Simulation summary

r2SCAN on r2SCAN+rVV10 geometries predicts that a Pca2_1 ZrO2 (010) slab in vacuum (6 cation layers) (c as the polar axis, uptake of 1 HCl per surface in a 27 Å² cell) (remark: not checked against measurements; the bare film is only metastable) has a ΔE per adsorbed HCl with respect to the clean film (negative when adsorption is favored) of -1.995 eV. r2SCAN on r2SCAN+rVV10 geometries gives an unsupported (101) nanosheet comprising 8 cationic layers of orthorhombic Pbcn-HfO2 (3 adsorbed H2O per face per 41 Å² surface unit cell, indices based on a 4.9 × 5.7 × 5.2 Å unit cell) (remark: the same calculation in r2SCAN+rVV10 missed its lab check; the bare film is only metastable) a ΔE per adsorbed H2O with respect to the clean film (negative when adsorption is favored) of -1.568 eV. r2SCAN on r2SCAN+rVV10 geometries gives a Pca2_1 Hf0.5Zr0.5O2 (001) slab in vacuum (6 cation layers) ([001] polar axis, alternating Hf/Zr cation planes, F⁻ adsorption on the positive face and F-for-O substitution on the negative face, 3 of each per 53 Å² (1×2) cell) (remark: not checked against measurements; includes the effect of the field from its faces' net charge; it may have no barrier to the lower form; rough, as the bare film leaves this phase; only metastable) a reaction energy per pair of surface charges added to the bare film, consuming HF and releasing H2O (negative = favorable) of -2.244 eV.